Task: estimate the r2SCAN result for Cu2Nb8O21 (space group C2/m).
Answer: per cent change in a-axis length for a unit-cell volume change of 1 per cent 0.34, percentage b-axis strain at 1% volumetric strain 0.29 and Δc/c (%) per 1% ΔV/V 0.36

Q: What does r2SCAN+rVV10 give for tetragonal InTe (space group I4/mcm)?
A: The per cent change in a-axis length for a unit-cell volume change of 1 per cent is 0.41 and the Δc/c (%) per 1% ΔV/V is 0.18.

Task: estimate the r2SCAN result for YbCuBi (space group P63mc).
Answer: per cent change in a-axis length for a unit-cell volume change of 1 per cent 0.20 and Δc/c (%) per 1% ΔV/V 0.59

Q: What does r2SCAN give for Hf2Al3C4 (space group P63/mmc)?
A: The per cent change in a-axis length for a unit-cell volume change of 1 per cent is 0.30 and the Δc/c (%) per 1% ΔV/V is 0.40.

Task: estimate the r2SCAN result for monoclinic AgO.
Answer: per cent change in a-axis length for a unit-cell volume change of 1 per cent 0.15, percentage b-axis strain at 1% volumetric strain 0.71 and Δc/c (%) per 1% ΔV/V 0.16

Task: estimate the r2SCAN result for Sr2Sn (space group Pnma).
Answer: per cent change in a-axis length for a unit-cell volume change of 1 per cent 0.54, percentage b-axis strain at 1% volumetric strain 0.20 and Δc/c (%) per 1% ΔV/V 0.26

Task: estimate the r2SCAN result for TiW (space group Cmmm).
Answer: per cent change in a-axis length for a unit-cell volume change of 1 per cent 0.35, percentage b-axis strain at 1% volumetric strain 0.35 and Δc/c (%) per 1% ΔV/V 0.30

Task: estimate the r2SCAN result for DyNiSb2 (space group P4/nmm).
Answer: per cent change in a-axis length for a unit-cell volume change of 1 per cent 0.29 and Δc/c (%) per 1% ΔV/V 0.42

Q: What does r2SCAN+rVV10 give for Mg3In2Se6 (space group R3)?
A: The per cent change in a-axis length for a unit-cell volume change of 1 per cent is 0.36 and the Δc/c (%) per 1% ΔV/V is 0.28.

Task: estimate the r2SCAN result for fergusonite GdNbO4.
Answer: per cent change in a-axis length for a unit-cell volume change of 1 per cent 0.42, percentage b-axis strain at 1% volumetric strain 0.45 and Δc/c (%) per 1% ΔV/V 0.33

Q: What does r2SCAN give for Al4TiO8 (space group C2/m)?
A: The per cent change in a-axis length for a unit-cell volume change of 1 per cent is 0.52, the percentage b-axis strain at 1% volumetric strain is 0.20 and the Δc/c (%) per 1% ΔV/V is 0.23.

Q: What does r2SCAN+U give for WO2 (space group P42/mnm)?
A: The per cent change in a-axis length for a unit-cell volume change of 1 per cent is 0.41 and the Δc/c (%) per 1% ΔV/V is 0.18.